Calculated properties

1. isolated Cu adatom on Cu(111) with in-surface Pt at a concentration of 1/4 ML: r2SCAN+rVV10 (remark: the added element's arrangement is assumed) d_TS(ad–Cu), shortest, lowest-barrier hop 2.32 Å, Δz from the clean surface's topmost atom, at the saddle point of the hop with the lowest activation energy 1.77 Å, QTAIM (Bader) charge at the saddle point of the lowest-barrier hop 0.14 e, adatom local spin magnetic moment, magnitude, by Hirshfeld analysis at the saddle of the minimum-barrier hop 0.00 Bohr magnetons